First-principles data

r²SCAN+SOC run on ordered Hf0.25Zr0.75P (P3m1, trigonal), neutral V_{Zr} center (site 3 of 3), relative to the pure elements, supercell of 32 atoms (remark: doubtful: it includes the strain energy of another functional's geometry) finished: formation energy E_f = 4.0 eV
HSE06 run on Pd4Au3, (001) slab, thickness ≈ 10 Å, indexed as {110} in the underlying cubic cell, Pt substituted for the outermost Pd finished: DOS within ~0.2 eV of E_F = 0.531 states/eV per atom
PBEsol run on Cs2K2HgSb2 (R-3m), Tl substituting for Hg, 1 in 4 finished: net μ_spin per cell = 0.926 μ_B, maximum site-projected spin moment = 0.058 μ_B
PBEsol run on (100)-oriented Ti2Fe surface (I4/mmm, tetragonal), film thickness 8.9 Å finished: E_vac − E_F = 3.8 eV
r²SCAN+rVV10 run on chalcopyrite silver aluminium telluride, Li_{Al} center, 1 out of 8 finished: substitutional energy = 0.9 eV
SOGGA run on Ta2Co3Al3 (P-4m2, tetragonal) finished: net magnetic moment μ = 0.2 μB per atom
r2SCAN run on RaSr2F6 (I4/mmm, tetragonal) finished: E_form = -4.2 eV/atom
r2SCAN run on ZrSnS2Se2 (Cm), Ta substituting for Sn (5-fold site), 1 in 4 finished: lattice parameter a = 12.89 angstrom, cell length b = 7.528 angstrom, cell parameter along the c axis = 7.567 angstrom, mean distance between the dopant and its 5 nearest neighbours = 2.494 angstrom, atomic volume change ΔΩ/Ω_0 = -0.814 %